DFT results

| Crystal | Symmetry | System | Theory | Remark | Magnetic moment [μB/atom] |
|---|---|---|---|---|---|
| Rh4Ni3 intermetallic | #8 | at 2.5 GPa | r2SCAN meta-GGA | - | 0.61 |
| vanadium indium oxide VIn3O6 | #146 | spins alternating (10-11) planes | DFT (PBEsol) | - | 0.00 |
| monoclinic nickel tungstate | - | spins up-up-down-down | DFT (PBEsol) | - | 0.00 |
| Mn7Ni intermetallic | #47 | +1.5% biaxial strain in the (001) plane | r2SCAN meta-GGA | doubtful | 0.40 |